{"formula": "SiO2 (amorphous, 4.1 surface F per nm²)", "case": "C atom (bonded to 2 H and 2 C; C-C 1.52 Å) of intact adsorbed BuPO3H2, coverage 0.69 per nm²", "xc": "r²SCAN ΔSCF on r²SCAN+rVV10 geometries", "remark": "not checked against measurements; one small patch, and a learned potential made the glass; the surface is metastable, as it has a lower form", "core-level C 1s binding-energy shift (relative to C bonded to 2 H and 2 C in gaseous BuPO3H2, 1.52 and 1.52 Å from its heavy neighbours) [eV]": 0.32, "initial-state part of the C 1s shift (relative to C bonded to 2 H and 2 C in gaseous BuPO3H2, 1.52 and 1.52 Å from its heavy neighbours) [eV]": 0.94, "final-state (screening) part of the C 1s shift (relative to C bonded to 2 H and 2 C in gaseous BuPO3H2, 1.52 and 1.52 Å from its heavy neighbours) [eV]": -0.62}
{"formula": "clean (010)-oriented NiSi surface (Pnma convention, b shorter than a and c)", "case": "C atom (bonded to 3 H and C; one of 3 alike) of intact adsorbed tBuOH, coverage 0.89 per nm²", "xc": "r²SCAN ΔSCF on r²SCAN+rVV10 geometries", "remark": "not checked against measurements; the thin slab distorts; the surface is metastable, as it has a lower form; the hole is probably overscreened in this small cell", "core-level C 1s binding-energy shift (relative to C bonded to 3 H and C in gaseous tBuOH, after adding the adsorbate-free surface's work function) [eV]": -0.34, "final-state (screening) part of the C 1s shift (relative to C bonded to 3 H and C in gaseous tBuOH, after adding the adsorbate-free surface's work function) [eV]": -1.85}